{"compound": "product complex of the gas-phase protolysis Cu(iPr-amd) + CH3CH(CH3)OH → Cu(CH3CH(CH3)O) + HiPr-amd", "system": "singlet; HiPr-amd: N,N'-diisopropylacetamidine, iPr-amd: N,N'-diisopropylacetamidinate", "method": "ωB97X-D3(BJ)", "Cu–N distance (bond broken in the reaction) [Å]": 1.91, "copper-nitrogen bond order from Mayer analysis for the bond that the reaction breaks": 0.60, "H–O distance (bond broken in the reaction) [Å]": 5.55, "hydrogen-oxygen bond order from Mayer analysis for the bond that the reaction breaks": 0.00, "r(Cu–O) for the bond made in the reaction [Å]": 1.81, "Mayer bond index of the Cu-O bond that the reaction creates": 0.84}